Simulation summary

crystal  case  functional  remark  initial-state Ga 1s binding-energy shift (relative to its element's mean in the defect-free film) [eV]  initial-state Ga 1s binding-energy shift (relative to the same atom without the defect) [eV]
InGaZnO4 (amorphous)  Ga atom (bonded to 4 O; 3.89 Å from the defect) at interstitial H (charge +1; as a hydroxyl; nearest metals Zn at 2.3 Å, Zn at 2.3 Å, Zn at 2.5 Å, In at 2.6 Å and Ga at 2.9 Å)  r2SCAN  not checked against measurements; a learned potential made the glass; without the cell's charged background, about 0.2 eV higher per unit of positive charge; with the core hole its sign may differ  0.27  0.13
amorphous Ga-Zn-O with Ga:Zn = 1:5  Ga atom (bonded to 4 O; 3.78 Å from the defect) at an O vacancy holding one H (charge +1; as H on metal; the missing O was bonded to 4 Zn; nearest metals Zn at 1.8 Å, Zn at 1.9 Å, Zn at 1.9 Å, Zn at 2.7 Å and Ga at 3.8 Å)  r2SCAN  not checked against measurements; a learned potential made the glass; without the cell's charged background, about 0.2 eV higher per unit of positive charge; with the core hole its sign may differ  0.21  0.08
amorphous mixed oxide of indium, gallium and zinc in the atomic proportions 5:1:6  Ga atom (bonded to 4 O; 3.42 Å from the defect) at interstitial H (charge -1; as H on metal; nearest metals Zn at 1.7 Å, Zn at 1.8 Å, Zn at 2.7 Å, Zn at 3.1 Å and Zn at 3.2 Å)  r2SCAN  not checked against measurements; a learned potential made the glass; usually not the lowest form at this charge; without the cell's charged background, about 0.2 eV higher per unit of positive charge; with the core hole its sign may differ  0.40  -0.02
amorphous In-Ga-Zn oxide (In:Ga:Zn = 2:1:2)  Ga atom (bonded to 4 O; 3.34 Å from the defect) at an O vacancy holding two H (charge 0; as two H on metals; the missing O was bonded to 3 In and 1 Ga; nearest metals Ga at 1.9 Å, In at 2.3 Å, In at 2.6 Å, In at 2.6 Å and Ga at 3.3 Å)  r2SCAN  not checked against measurements; a learned potential made the glass; with the core hole its sign may differ  -0.04  0.10
Ga2O3 (amorphous)  Ga atom (bonded to 5 O; 2.69 Å from the defect) at an O vacancy holding two H (charge +2; as one H on metal and a hydroxyl; the missing O was bonded to 3 Ga; nearest metals Ga at 1.8 Å, Ga at 1.8 Å, Ga at 2.6 Å, Ga at 3.1 Å and Ga at 3.5 Å)  r2SCAN  not checked against measurements; a learned potential made the glass; without the cell's charged background, about 0.2 eV higher per unit of positive charge; with the core hole its sign may differ  0.16  0.26
amorphous In-Ga oxide (In:Ga = 3:1)  Ga atom (bonded to 4 O; 3.46 Å from the defect) at an O vacancy (charge 0; the missing O was bonded to 1 In and 2 Ga; nearest metals Ga at 1.5 Å, In at 1.9 Å, Ga at 2.4 Å, Ga at 2.7 Å and Ga at 3.5 Å)  r2SCAN  not checked against measurements; a learned potential made the glass; with the core hole its sign may differ  0.06  -0.03
amorphous Ga-Zn-O with Ga:Zn = 1:1  Ga atom (with a share of the trapped electrons; neighbours O at 1.83, 1.85 and 1.92 Å; nearest metal Zn at 2.51 Å; 1.6 Å from the defect) at an O vacancy holding one H (charge -1; as H on metal; the missing O was bonded to 2 Ga and 2 Zn; nearest metals Ga at 1.5 Å, Ga at 1.6 Å, Zn at 1.9 Å, Zn at 2.4 Å and Zn at 2.9 Å)  r2SCAN  not checked against measurements; a learned potential made the glass; metals trap two of the electrons, and in HSE06 such forms are almost never as stable as charge +1; without the cell's charged background, about 0.2 eV higher per unit of positive charge; with the core hole its sign may differ  0.09  0.03
amorphous mixed oxide of indium, gallium and zinc in the atomic proportions 2:3:1  Ga atom (bonded to 4 O; 3.03 Å from the defect) at interstitial H (charge -1; as a hydroxyl; nearest metals Ga at 2.5 Å, In at 2.5 Å, Ga at 2.6 Å, Ga at 3.0 Å and Ga at 3.0 Å)  r2SCAN  not checked against measurements; a learned potential made the glass; it may ionize in a larger cell; metals trap two of the electrons, and in HSE06 such forms are almost never as stable as charge +1; without the cell's charged background, about 0.2 eV higher per unit of positive charge; with the core hole its sign may differ  0.30  0.06
amorphous mixed oxide of indium, gallium and zinc in the atomic proportions 3:2:1  Ga atom (bonded to 5 O; 2.80 Å from the defect) at interstitial H (charge -1; as a hydroxyl; nearest metals Zn at 2.3 Å, Ga at 2.5 Å, In at 2.7 Å, In at 2.7 Å and In at 2.7 Å)  r2SCAN  not checked against measurements; a learned potential made the glass; it may ionize in a larger cell; metals trap two of the electrons, and in HSE06 such forms are almost never as stable as charge +1; includes a lasting rearrangement of the glass; without the cell's charged background, about 0.2 eV higher per unit of positive charge; with the core hole its sign may differ  -0.13  -0.10
amorphous In-Ga-Zn oxide (In:Ga:Zn = 2:2:1)  Ga atom (bonded to 4 O; 3.42 Å from the defect) at interstitial H (charge +1; as a hydroxyl; nearest metals Zn at 2.4 Å, In at 2.4 Å, Zn at 2.6 Å, Ga at 2.7 Å and Zn at 2.9 Å)  r2SCAN  not checked against measurements; a learned potential made the glass; without the cell's charged background, about 0.2 eV higher per unit of positive charge; with the core hole its sign may differ  0.33  0.10
amorphous mixed oxide of indium, gallium and zinc in the atomic proportions 2:1:1  Ga atom (bonded to 4 O; to 5 O without the defect; 2.18 Å from the defect) at an O vacancy (charge +2; the missing O was bonded to 1 In, 2 Ga and 1 Zn; nearest metals Ga at 2.1 Å, Ga at 2.2 Å, In at 2.7 Å, Ga at 3.0 Å and Zn at 3.1 Å)  r2SCAN  not checked against measurements; a learned potential made the glass; includes a lasting rearrangement of the glass; without the cell's charged background, about 0.2 eV higher per unit of positive charge; with the core hole its sign may differ  0.38  0.21
amorphous In-Ga-Zn oxide (In:Ga:Zn = 1:4:1)  Ga atom (bonded to 5 O; 3.92 Å from the defect) at an O vacancy holding two H (charge +2; as one H on metal and a hydroxyl; the missing O was bonded to 1 In and 2 Ga; nearest metals Ga at 1.6 Å, Ga at 2.0 Å, In at 2.6 Å, Ga at 3.2 Å and Ga at 3.3 Å)  r2SCAN  not checked against measurements; a learned potential made the glass; without the cell's charged background, about 0.2 eV higher per unit of positive charge; with the core hole its sign may differ  -0.21  -0.05
amorphous mixed oxide of indium, gallium and zinc in the atomic proportions 1:3:2  Ga atom (bonded to 4 O; 3.65 Å from the defect) at interstitial H (charge -1; as a hydroxyl; nearest metals Ga at 2.4 Å, In at 2.7 Å, In at 2.8 Å, Ga at 3.1 Å and Zn at 3.4 Å)  r2SCAN  not checked against measurements; a learned potential made the glass; metals trap two of the electrons, and in HSE06 such forms are almost never as stable as charge +1; without the cell's charged background, about 0.2 eV higher per unit of positive charge; with the core hole its sign may differ  -0.11  0.25
amorphous mixed oxide of indium, gallium and zinc in the atomic proportions 2:1:3  Ga atom (bonded to 4 O; 3.16 Å from the defect) at interstitial H (charge -1; as H on metal; nearest metals Zn at 1.6 Å, Zn at 1.9 Å, Zn at 2.8 Å, Zn at 3.0 Å and In at 3.1 Å)  r2SCAN  not checked against measurements; a learned potential made the glass; the structure isn't a minimum in HSE06; usually not the lowest form at this charge; without the cell's charged background, about 0.2 eV higher per unit of positive charge; with the core hole its sign may differ  0.08  0.00
amorphous mixed oxide of indium, gallium and zinc in the atomic proportions 1:1:4  Ga atom (bonded to 4 O; 3.46 Å from the defect) at interstitial H (charge -1; as H on metal; nearest metals Ga at 1.6 Å, In at 2.2 Å, Zn at 2.5 Å, In at 3.4 Å and Ga at 3.5 Å)  r2SCAN  not checked against measurements; a learned potential made the glass; usually not the lowest form at this charge; includes a lasting rearrangement of the glass; without the cell's charged background, about 0.2 eV higher per unit of positive charge; with the core hole its sign may differ  -0.06  0.03
amorphous Ga-Zn-O with Ga:Zn = 5:1  Ga atom (bonded to 5 O; 3.96 Å from the defect) at an O vacancy holding one H (charge +1; as H on metal; the missing O was bonded to 2 Ga and 1 Zn; nearest metals Ga at 1.9 Å, Ga at 2.0 Å, Ga at 3.2 Å, Ga at 3.3 Å and Zn at 3.5 Å)  r2SCAN  not checked against measurements; a learned potential made the glass; without the cell's charged background, about 0.2 eV higher per unit of positive charge; with the core hole its sign may differ  0.07  -0.06